When AgTi3 in P63/mmc is calculated with HSE06 hybrid DFT (remark: doubtful: the cell and its end members may not have kept one structure), the mixing energy relative to Ti and Ag in the P63/mmc structure is 198.0 meV/atom.